Simulation summary

r²SCAN run on Cs3AgSn4 [Imm2] finished: formation energy per atom = -0.33 eV/atom
r²SCAN run on YPdSi [P-6m2, No. 187] finished: formation energy per atom = -1.01 eV/atom
r²SCAN run on LuHfN [P3m1, No. 156] finished: formation energy per atom = -1.31 eV/atom
r²SCAN run on LiErS2 [R-3m, No. 166] finished: formation energy per atom = -2.14 eV/atom